Crystal, Case, Functional, Result
gas-phase reaction of AlH(CH3)2 with CH3CH(CH3)OH to form Al(CH3CH(CH3)O)(CH3)2 by proton transfer and H2 elimination, -, ωB97X-D3(BJ), Al-H distance (reacting bond in the first reactant) 1.59 Å; Al-H Mayer bond order (reacting bond in the first reactant) 0.94; Hirshfeld charge on the Al in the first reactant 0.55 e; H-O distance (reacting bond in the second reactant) 0.96 Å; H-O Mayer bond order (reacting bond in the second reactant) 0.98
protonolysis reaction AlH(CH3)2(g) + H2(g) → AlH2(CH3)(g) + CH4(g), -, ωB97X-D3(BJ), Al-H distance (new bond in the first product) 1.59 Å; Al-H Mayer bond order (new bond in the first product) 0.95; Hirshfeld charge on the Al in the first product 0.52 e; H-C distance (new bond in the second product) 1.10 Å; H-C Mayer bond order (new bond in the second product) 1.00
the gas-phase ligand exchange Al(CH3)2Cl + GeH4 → AlH(CH3)Cl + GeH3CH3, -, ωB97X-D3(BJ), Al-H distance (new bond in the first product) 1.58 Å; Al-H Mayer bond order (new bond in the first product) 0.95; Hirshfeld charge on the Al in the first product 0.55 e; Ge-C distance (new bond in the second product) 1.95 Å; Ge-C Mayer bond order (new bond in the second product) 1.06; Hirshfeld charge on the Ge in the second product 0.28 e
transition state of the gas-phase ligand exchange SiH2I2 + Al(N(CH3)2)3 → SiHI2N(CH3)2 + AlH(N(CH3)2)2, reaction path with spin multiplicity 1, ωB97X-D3(BJ), Al-H distance (forming bond) 2.03 Å; Al-H Mayer bond order (forming bond) 0.19